gas-phase reaction SiH$_{2}$Cl$_{2}$ + PH$_{3}$ → PH$_{2}$SiH$_{2}$Cl + HCl by ωB97X-D3(BJ) => activation entropy at 298 K and 1 bar (from separated reactants, singlet path) -135.6 J/(mol K), zero-point contribution to the activation enthalpy (from separated reactants, singlet path) -0.2 kJ/mol
a-Sn-Zn-O (Sn:Zn = 1:1) containing an H_i defect, 155-atom supercell, sample 3 by DD-PBE0 (remark: a learned potential made the glass; the activation energy is too high, to judge by measurements on In-Ga-Zn oxides) => long-range migration barrier from the deepest site (charge +1) 1.16 eV
clean Si(001)-2×1 at an in-plane strain of +3.0%, reaction In (adatom) + Si (top layer) → In (top layer) + Si (adatom) (an adatom's exchange into the top layer), A = 2.51 nm² per surface cell by transition-state theory on r²SCAN+rVV10 (remark: not checked against measurements; a bare dimer is flat rather than buckled in some state; a structure isn't fully relaxed; its electronic state is in doubt; on this stretched face a flat dimer may be lower) => log10 of the rate constant of crossing the barrier in s⁻¹ (400 °C) 0.7, log10 of the rate constant of crossing the barrier in s⁻¹ (600 °C) 3.5, log10 of the rate constant of crossing the barrier in s⁻¹ (800 °C) 5.2, log10 of the rate constant of crossing the barrier in s⁻¹ (1000 °C) 6.4
interstitial oxygen near the interface between amorphous HfO$_{2}$ and the underlying amorphous In$_{3}$GaZn$_{2}$O$_{8}$, 1.4 Å deep in amorphous HfO$_{2}$ measured from interface 2, 0 state with 2 Hf and 1 O neighbours, -2 state with 2 Hf and 1 Zn neighbours by r2SCAN (remark: one site in one model; the defect moves or rebonds away from this site; not converged with the cell's size; the same calculation in HSE06 missed its lab check) => effective correlation energy U (charge -1) -1.03 eV
orthorhombic ZrSi$_{2}$ (Cmcm, #63), interstitial P diffusion, kick-out configuration with P in place of Si at the energy minimum, taken at the highest saddle for 3D migration, with 2 Si and 3 Zr around P by r2SCAN => Bader charge of P -1.83 e, Bader volume of P 17.8 Å³
bare GaN(10-10), C atom (bonded to 3 H and C; one of 2 alike) of intact adsorbed AlMe2(OiPr), coverage 1.01 per nm² by HSE06 ΔSCF on r²SCAN+rVV10 geometries (remark: not checked against measurements; at best metastable, as a reacted form is lower) => core-level C 1s binding-energy shift (relative to C bonded to 3 H and C in gaseous AlMe2(OiPr)) -0.80 eV
InN (P63mc) with S on 6.25% of the N sites (2.0×10²¹ cm⁻³), periodic array of neutral dopants, at the undoped r2SCAN lattice, no spin-orbit coupling by LAK on r²SCAN geometries (remark: not checked against measurements) => shift of the valence band edge on doping (aligned at the host's cores) -0.082 eV, spectral weight kept by the valence band edge 91 %, share of the valence band edge on S 1.1 %, shift of the conduction band edge on doping (aligned at the host's cores) -0.040 eV, spectral weight kept by the conduction band edge 96 %, share of the conduction band edge on S 1.5 %
fluorinated ($\bar{1}$11) face of monoclinic-phase HfO$_{2}$ carrying 18.3 fluorine atoms per square nanometer, surface Hf atom (bonded to 3 O and 4 F, and to O of the adsorbate; 2.2 Å below the adsorbate-free surface's top heavy atom) beside intact adsorbed dicobalt hexacarbonyl tert-butylacetylene, surface coverage 0.76 nm⁻² by r²SCAN on r²SCAN+rVV10 geometries (remark: the surface is metastable, as it has a lower form; a bond of the surface opens) => Bader charge of Hf (ground state) 2.72 e
W (Im-3m), solute Mo on the (110) surface, unreconstructed, with the step along [1-11], on the vicinal (5 4 -1) surface with terraces 11.6 Å wide, one Mo per 8.2 Å of step, with Mo in place of a step-edge W atom by PBEsol (remark: converged only to about 0.04 eV) => change in the work function from the clean surface's -0.04 eV
CO-precovered Ir(111) (7.8 CO per nm²) with adsorbed N$_{2}$O, in-plane cell area 1.03 nm² by rev-vdW-DF2 (remark: the layer rearranges into a higher form than its reference, and a lower one may exist) => shortest bond from adsorbate N to surface Ir 2.02 Å, shortest bond from adsorbate O to surface Ir 2.08 Å, N-N bond length within the adsorbate 1.21 Å, N-O bond length within the adsorbate 1.34 Å
tetragonal rutile SnO$_{2}$, $\mathrm{Cr_{Sn}}$, charge -1, spin 3/2, about D2h symmetry, nucleus: O with 3 Sn at 2.06 to 2.07 Å, 4.27 Å from the atom with the most spin, mean of 8 alike by r²SCAN on HSE06 geometries (remark: in a test radical the isotropic part was over 25% off the all-electron value) => isotropic ¹⁷O hyperfine coupling a -0.41 MHz, axial ¹⁷O hyperfine coupling b (A∥ = a + 2b) -0.16 MHz
silicon dangling bond back-bonded to three nitrogen atoms near the interface of Si$_{3}$N$_{4}$ on polar Al$_{0.25}$Ga$_{0.75}$N faces, 5.1 Å into the amorphous Si3N4 from interface 2, the N face, (000-1), of Al0.25Ga0.75N against Si3N4, total charge 0, reaction: Si• + NH3 → Si-NH2 + H by r²SCAN + transition-state theory with a kT/h prefactor (remark: one path at one site in one model; the bonds that change differ from those named; not checked against measurements) => log10 of the zero-point-corrected reverse rate per second (at 125 °C) 9.6, log10 of the zero-point-corrected reverse rate per second (at 400 °C) 11.2
wet chemical oxidation of the Ge-Si bond in SiGe (cluster model GeH$_{2}$F-SiH$_{3}$) by HO$_{2}$⁻ in water, explicit solvation by 3 extra H2O, etchant conc. 1 M, nonconcerted oxidation, alternate mechanism to the lowest found by ωB97M-V/C-PCM//B3LYP-D4 (remark: this method missed its lab check; rough, as a constrained structure stands in for a saddle; the vibrations don't confirm a saddle; ωB97M-V's barriers for Ge and SiGe are far above those from measured etch rates) => Gibbs energy barrier at 25 °C (largest rise from the reactants or any minimum reached first) 45.3 kJ/mol
a-InZnO (In:Zn = 2:1), In atom (bonded to 5 O; to 6 O without the defect; 2.05 Å from the defect) at an O vacancy (charge 0; the missing O was bonded to 3 In and 1 Zn; nearest metals In at 1.6 Å, Zn at 1.8 Å, In at 2.0 Å, In at 2.9 Å and In at 3.7 Å) by r2SCAN (remark: not checked against measurements; a learned potential made the glass; includes a lasting rearrangement of the glass; with the core hole its sign may differ) => initial-state In 1s binding-energy shift (relative to its element's mean in the defect-free film) 0.15 eV, initial-state In 1s binding-energy shift (relative to the same atom without the defect) 0.86 eV
Ti3SiC2 (P63/mmc), Ir migration by the vacancy mechanism, on Si's site, paired with a vacancy of Si by r2SCAN (remark: this method missed its lab check; diffusion in real samples may be far faster) => activation energy of diffusion with equilibrium vacancies (against bulk Si) 2.67 eV
P21/c monoclinic phase of ZrO$_{2}$ with Mg dopants on 6.25% of cation sites and Mo co-dopants on 6.25%, zero external stress, random alloy modelled by one Zr$_{28}$Mg$_{2}$Mo$_{2}$O$_{64}$ SQS by r²SCAN+rVV10 (remark: not checked against measurements) => energy relative to the polar Pca21 phase -26.2 meV per formula unit
Ru(0001) surface with a (2×2) overlayer of O in hcp hollows at 0.25 ML coverage, band of the C-H stretch of CH bonded to two C and Pt (the higher in wavenumber of 2 such; 3 modes per cell) at the reacting site after the step Pt(MeCp)Me3 → Pt(MeCp)Me2* + Me*, in-plane cell area of 1.0 nm² by r²SCAN+rVV10 (remark: such values missed their lab check in r2SCAN+rVV10; the product may have lower forms) => harmonic wavenumber of the band's lowest mode 3207 cm-1, harmonic wavenumber of the band's highest mode 3235 cm-1
hydroxylated monoclinic ZrO2(-111), with 4.5 bridging OH per nm², C atom (bonded to 2 H, O and C) of intact adsorbed SiMe3(OEt), coverage 0.75 per nm² by r²SCAN on r²SCAN+rVV10 geometries (remark: a bond of the surface opens) => Bader charge of C (ground state) 0.47 e, Bader charge of C (with the core hole, counting its charge) -0.58 e, adsorbate's gain of Bader electrons with the core hole (which overstates the charge transfer) 0.11
decomposition of SiHBr$_{3}$* into SiBr$_{3}$* and H* over the Mo/Si-terminated (110) facet of MoSi$_{2}$ in its tetragonal phase by rev-vdW-DF2 (remark: this method missed its lab check; it probably has a faster way to split; the saddle is mainly another motion than the bond's breaking) => activation barrier from the adsorbed reactant 0.30 eV, energy of the transition state relative to the gas-phase reactant -2.11 eV
adsorbate-free GaP(110), etch step NF3(g) → F (on 1 Ga) + NF2 (on 1 P) (NF3 breaking its N-F bond), surface area of 1.25 nm² per cell by ωB97M-V//r²SCAN+rVV10 (remark: not checked against measurements) => adsorption energy before reaction (negative if bound) -0.26 eV, reaction energy (from the separated reactants to the product) -2.36 eV
nitrided SiO$_{2}$ on Si$_{0.75}$Ge$_{0.25}$(110) strained to the Si lattice constant, O atom (bonded to 2 Si at 1.60 to 1.66 Å with an angle of 157°; 3.1 Å from the defect's centre; 0.7 Å into the amorphous SiO2 from the interface) at a Si dangling bond (backed by two Si and one Ge) (charge -1; 0.3 Å into the Si0.75Ge0.25 from the interface) in a stack by HSE06 (remark: one small model of the interface) => intrinsic-atomic-orbital (IAO) charge of O (ground state) -0.91 e
tetragonal TiAl$_{3}$ (I4/mmm, #139), vacancy-mediated Be diffusion, substituting for Al, as a complex with a vacant Al site by r2SCAN (remark: not checked against measurements; activation energies built on it missed their lab check) => migration barrier (within the (001) plane) 1.25 eV, upper bound on the migration barrier (in all three dimensions) 1.51 eV, top of the highest hop in which the guest moves (above the lowest guest-vacancy pair) 1.25 eV
Pd6 cluster adsorbed on monolayer MoSe$_{2}$, putative global minimum, unreacted with the surface by r²SCAN+rVV10 (remark: this method missed its lab check; this method wrongly makes the bulk metal magnetic) => energy per atom relative to the bulk metal 1.61 eV
Re5 cluster on Pt(111), most stable three-dimensional or standing geometry by r²SCAN+rVV10 (remark: the program warned about an electronic state) => shortest Re-Re distance within the cluster 2.42 Å, shortest distance to a surface Pt atom 2.56 Å, net Bader charge on the cluster 1.79 e, net Hirshfeld spin moment on the cluster 0.0 μB, adhesion energy against the free cluster frozen in this shape (positive if bound) 15.65 eV